We ran r2SCAN+rVV10 on RbDyS2(10-14) on top of potassium nitrate (11-20) and found that its work of separation is 0.414 J/m², its shortest interatomic distance across the interface is 2.42 Å and its interfacial dipole energy is 0.531 eV.
We ran r2SCAN+rVV10 with HSE06 band edges on Fm-3m Au(111) on I4/mmm Ba2HfS4(001) (remark: this method failed a lab check: a barrier's change between two metals on one substrate) and found that its E_c − E_F at the interface is 0.0610 eV and its E_F − E_v at the interface is 1.56 eV.
When orthorhombic bismuth vanadate (010) on top of tantalum(V) nitride (110) is calculated with r2SCAN+rVV10, the work of separation is 1.09 J/m², the shortest interatomic distance across the interface is 1.96 Å and the interfacial dipole energy is 0.238 eV.
We ran r2SCAN+rVV10 with HSE06 band edges on CaCd2P2(0001) on cubic cadmium sulfide (111)A and found that its ΔE_v (CaCd2P2 relative to CdS) is 1.50 eV and its ΔE_c (CaCd2P2 relative to CdS) is 1.01 eV.
When YCo5(0001) on top of titanium disilicide (010) (Cmcm) is calculated with r2SCAN+rVV10, the work of separation is 4.68 J/m², the shortest interatomic distance across the interface is 2.24 Å and the contact potential difference Φ(YCo5) − Φ(TiSi2) is -0.860 eV.
We ran r²SCAN on Sb on Ge(001) and found that its interfacial energy is 0.453 J/m².
When a bilayer of CoI2 is calculated with r2SCAN+rVV10, the work of separation is 0.219 J/m², the shear stiffness is 9.38 GPa/nm and the interlayer gap between outermost atomic planes is 3.54 Å.
When calcium tungstate (001) on barium hexafluorotitanate (10-10) is calculated with r2SCAN+rVV10 with HSE06 band edges, the ΔE_v (CaWO4 relative to BaTiF6) is 2.16 eV and the ΔE_c (CaWO4 relative to BaTiF6) is 1.10 eV.
We ran r2SCAN with HSE06 band edges on the purple plague/indium phosphide (001) interface (remark: this method failed a lab check: a barrier's change between two contacts on one III–V crystal; this method failed a lab check: a barrier's change between two nitrides or other such compounds on Si or Ge) and found that its E_c − E_F at the interface is 0.401 eV and its E_F − E_v at the interface is 0.936 eV.
We ran r2SCAN with HSE06 band edges on Er3Si5 on AlGaAs2(110) (remark: this method failed a lab check: a barrier's change between two contacts on one III–V crystal; this method failed a lab check: a barrier's change between two nitrides or other such compounds on Si or Ge; 4f levels left out) and found that its E_c − E_F at the interface is 1.26 eV and its E_F − E_v at the interface is 0.478 eV.
When MoTeS/MoSSe bilayer is calculated with HSE06 with r2SCAN's spin-orbit shift, the calculated bandgap of MoSSe is 1.94 eV and the calculated bandgap of MoTeS is 1.49 eV.
We ran r2SCAN+rVV10 with HSE06 band edges on AgYTe2(100) on silicon(100) and found that its ΔE_v (AgYTe2 relative to Si) is -0.130 eV and its ΔE_c (AgYTe2 relative to Si) is 0.191 eV.
When the interface of Si0.5Ge0.375Sn0.125 with Si0.4375Ge0.5625 grown on Si(001) is calculated with HSE06 + SOC, the ΔE_c (Si0.4375Ge0.5625 relative to Si0.5Ge0.375Sn0.125) is 0.0795 eV, the ΔE_v (Si0.5Ge0.375Sn0.125 relative to Si0.4375Ge0.5625) is 0.202 eV, the calculated bandgap of Si0.5Ge0.375Sn0.125 is 0.452 eV and the calculated bandgap of Si0.4375Ge0.5625 is 0.733 eV.
When R-3m MoB2(10-14) on Fddd TiSi2(111) is calculated with r2SCAN+rVV10, the work of separation is 2.73 J/m², the shortest interatomic distance across the interface is 2.02 Å and the contact potential difference Φ(MoB2) − Φ(TiSi2) is 0.333 eV.
We ran r2SCAN+rVV10 on lutetium(0001) on top of hexagonal molybdenum disulfide (0001) (remark: this method failed a lab check: work of separation) and found that its work of separation is 1.87 J/m².
We ran r2SCAN+rVV10 on magnesium(0001) on top of perovskite calcium stannate (001), lattice match 3 and found that its shortest interatomic distance across the interface is 1.90 Å and its interfacial dipole energy is 0.681 eV.